First-principles data

With r²SCAN, we obtain for SnHfAs2 (No. 187) an average interband ε₂ between 800 and 2500 nm of 20.